Mg7Al (I4/mmm, tetragonal), neutral Mg vacancy (next to 12 Mg), 40-atom cell, Al-rich by vdW-DF-cx (remark: doubtful: it includes the strain energy of another functional's geometry) → E_f 0.8 eV